{"compound": "Sr2GeSe3", "space_group": "P-3m1", "method": "HSE06 hybrid DFT", "calculated smallest direct gap [eV]": 2.242}
{"compound": "LuWN3", "space_group": "P21/m", "method": "HSE06 hybrid DFT", "calculated smallest direct gap [eV]": 2.142}
{"compound": "zinc-blende CdTe", "space_group": "F-43m", "system": "+1.5% shear strain between [110] and [001]", "method": "HSE06 hybrid DFT", "calculated smallest direct gap [eV]": 1.476, "experimental value": "unstrained CdTe (cubic, F-43m): band gap = 1.45 eV"}
{"compound": "intermetallic Ga2AlBi3", "space_group": "Pmm2, #25", "system": "with the lattice vectors of Ga2AlSb3", "method": "MGGAC", "calculated smallest direct gap [eV]": 0.577}
{"compound": "ZnInGaHfN4", "space_group": "Pm", "method": "HSE06 hybrid DFT", "calculated smallest direct gap [eV]": 1.575, "shear modulus (Hill average) [GPa]": 61.94, "Young's modulus (Hill average) [GPa]": 163.8, "Poisson's ratio (Hill average)": 0.323, "longitudinal speed of sound in a polycrystal [km/s]": 5.634, "transverse speed of sound in a polycrystal [km/s]": 2.884}
{"compound": "ZnSnAsSb", "space_group": "R3m", "method": "HISS+SOC", "calculated smallest direct gap [eV]": 0.703}
{"compound": "barium palladium hydride Ba2PdH4", "space_group": "I4/mmm, #139", "method": "vdW-DF-cx", "calculated smallest direct gap [eV]": 1.776}
{"compound": "scandium aluminum nitride ScAl3N4", "space_group": "P3m1, #156", "system": "-2% (0001) biaxial strain", "method": "HSE06 hybrid DFT", "calculated smallest direct gap [eV]": 4.137}